With HSE06, we obtain for a defect pair of a N vacancy defect and Zr on the Al site (Vac_N–Zr_Al) in w-AlN (charge +1, spin 1/2, about Cs symmetry, nucleus: Al with 4 N at 1.87 to 1.89 Å, 3.18 Å from the atom with the most spin, mean of 2 alike) (remark: the isotropic part lacks core polarization) an isotropic ²⁷Al hyperfine coupling a of 5.92 MHz and an axial ²⁷Al hyperfine coupling b (A∥ = a + 2b) of 0.64 MHz.